DFT results

## monoclinic gallium oxide, point defect Te_O, 3-fold Ga-coordinated O site, mean distance 1.91 Å, total magnetic moment 0 μB for q = +2 and 1 μB for q = +1
DD-r2SCAN results
remark: a lower electronic state was found; one charge is never the lowest (negative U); such values missed their lab check
Eem for electron capture at q = +2 (vertical, if radiative): 0.63 eV
Franck-Condon photoionization energy for electron release from charge +1: 4.60 eV